Simulation summary

Neutral Cl_i in Cs2SnCl4Br2 (#139) (36-site supercell) was studied in PBEsol, where its net spin moment of the cell equals 1 μB and its largest spin moment on one atom equals 0.466 μB.
Within PBEsol, Sn_In (8-fold site) in ordered In0.5Al0.5As (#38) (1 of 12 replaced) is found to have a substitution energy of 0.06 eV.